First-principles data

Task: estimate the r2SCAN result for HoInSe2 (R-3m, #166).
Answer: density of states within about 0.2 eV of the Fermi energy 0.617 states/eV per atom, mean carrier speed at the Fermi energy 0.567 10⁵ m/s, near-EF spin polarization -94.72 % and max. atomic spin moment ms 3.815 μ_B

Task: estimate the PBEsol result for MnAl6Sn2 (P-62m, #189).
Answer: ΔEf -0.03 eV atom⁻¹

Task: estimate the r2SCAN result for La2Ti2O5Se2 (I4/mmm) (on the lattice of La2Hf2O5Se2).
Answer: 50th-percentile optical transition energy 5.106 eV

Task: estimate the PET-OMat-S (machine-learned potential) result for Hf2SiGe (Pmc21).
Answer: atomic volume 17.8 Å³/atom

Q: What does PBEsol give for AgTlVF6 (F-43m, #216) (-1.5% (111) biaxial strain) (remark: doubtful: the average over energy may be far from the value at the Fermi level itself, and can even change the other way)?
A: The density of states within about 0.2 eV of the Fermi energy is 0.914 states/eV per atom.

Task: estimate the HSE06 result for Pb3CdTe4 (R-3m, #166) (+2.4% (0001) biaxial strain).
Answer: CBM effective mass 0.15 m₀

Q: What does r2SCAN+D3(BJ) give for α-CF4 (C2/c)?
A: The computed band gap is 10.49 eV.

Task: estimate the PBEsol result for Cs2PbHgCl6 (Fm-3m, #225) ([111] axis strained by -3.6%, remaining dimensions unchanged).
Answer: computed band gap 1.11 eV

Task: estimate the rVV10 result for SrPbSCl2 (P2/m).
Answer: harmonic mean of the directional hole effective masses 1.504 m₀, polycrystalline shear modulus in the Voigt-Reuss-Hill approximation 12.39 GPa, modulus of elasticity (Hill average) 32.00 GPa and ν_VRH 0.291

Task: estimate the PBEsol result for CuInCr4Se8 (F-43m, #216) (spin-parallel state).
Answer: atomic volume 20.7 Å³/atom

Task: estimate the TM result for Sn3PbTe4 (Pm-3m, #221).
Answer: ΔEf -0.32 eV atom⁻¹

Task: estimate the PBEsol result for VPd3 (Pm-3m, #221) (ε_[001] = +1.5%, uniaxial) (remark: doubtful).
Answer: mean carrier speed at the Fermi energy 2.116 10⁵ m/s

Q: What does BEEF-vdW give for FePt3Ni8 (P2/m, #10)?
A: The net magnetic moment μ is 0.77 μB/atom.

Q: What does r2SCAN give for V3RhPt4 (Amm2) (at 12 GPa)?
A: The longest Pt–X distance (X = first-shell neighbor) is 2.763 angstrom and the relative volume variation is -4.003 %.

Task: estimate the PBEsol result for YLu2Cu3 (P4/mmm, #123).
Answer: ΔEf -0.25 eV atom⁻¹

Q: What does r2SCAN+rVV10 give for CrTe5 (Cmcm, #63)?
A: The ΔEf is -0.02 eV atom⁻¹.